DFT results

With DFT-PBEsol, we obtain for a substrate-free layer, 1.2 nm thick, parallel to the (110) plane of cobalt aluminide (CoAl) [Pm-3m] (6 atomic layers, with 8.9 Cl atoms/nm² adsorbed in an ordered layer on the top face) a height of Cl above the film's highest atom of 1.71 Å, a shortest distance from adsorbed Cl to Co of 2.24 Å and a shortest distance from adsorbed Cl to Al of 2.43 Å. With DFT-r2SCAN, we obtain for a substrate-free layer, 0.67 nm thick, parallel to the (110) plane of rhodium metal (Rh) [Fm-3m] (5 atomic layers, with 9.8 Cl atoms/nm² adsorbed in an ordered layer on the top face) (remark: magnetic here, unlike the bulk, perhaps spuriously) a height of Cl above the film's highest atom of 1.52 Å, a shortest distance from adsorbed Cl to Rh of 2.43 Å and a shortest distance from adsorbed Cl to Cl of 2.69 Å. With DFT-r2SCAN, we obtain for a substrate-free layer, 1.09 nm thick, parallel to the (110) plane of iridium (Ir) [Fm-3m] (8 atomic layers, with 9.5 Cl atoms/nm² adsorbed in an ordered layer on the top face) (remark: magnetic here, unlike the bulk, perhaps spuriously) a height of Cl above the film's highest atom of 2.24 Å, a shortest distance from adsorbed Cl to Ir of 2.24 Å and a shortest distance from adsorbed Cl to Cl of 2.72 Å. Calculations on a substrate-free layer, 0.71 nm thick, parallel to the (100) plane of cobalt disilicide (CoSi$_2$) [Fm-3m] (5 atomic layers, both faces Si-terminated, with 7.1 Cl atoms/nm² adsorbed in an ordered layer on the top face) with DFT-r2SCAN yield a height of Cl above the film's highest atom of 2.03 Å and a shortest distance from adsorbed Cl to Si of 2.09 Å. Calculations on a substrate-free layer, 1.21 nm thick, parallel to the (110) plane of nickel monoaluminide (NiAl) [Pm-3m] (6 atomic layers, with 8.6 Cl atoms/nm² adsorbed in an ordered layer on the top face) with DFT-r2SCAN yield a height of Cl above the film's highest atom of 1.73 Å, a shortest distance from adsorbed Cl to Ni of 2.31 Å, a shortest distance from adsorbed Cl to Al of 2.42 Å and a shortest distance from adsorbed Cl to Cl of 2.86 Å. Calculations on a free-standing 1.04 nm thick (100) film of RuAl [Pm-3m] (7 atomic layers, both faces Al-terminated, with 5.6 Cl atoms/nm² adsorbed in an ordered layer on the top face) with DFT-r2SCAN yield a height of Cl above the film's highest atom of 2.00 Å and a shortest distance from adsorbed Cl to Al of 2.43 Å. With DFT-r2SCAN, we obtain for a free-standing 1.17 nm thick (001) film of MoSi2 [I4/mmm] (9 atomic layers, both faces Si-terminated and cut 1.29 Å above the next Mo layer, with 9.7 Cl atoms/nm² adsorbed in an ordered layer on the top face) a height of Cl above the film's highest atom of 2.04 Å and a shortest distance from adsorbed Cl to Si of 2.04 Å. With DFT-r2SCAN, we obtain for a substrate-free layer, 0.77 nm thick, parallel to the (100) plane of nickel monosilicide (NiSi) [Pnma] (12 atomic layers, both faces Si-terminated and cut 0.87 Å above the next Ni layer, with 5.4 Cl atoms/nm² adsorbed in an ordered layer on the top face) a height of Cl above the film's highest atom of 1.54 Å, a shortest distance from adsorbed Cl to Si of 2.13 Å and a shortest distance from adsorbed Cl to Ni of 2.43 Å.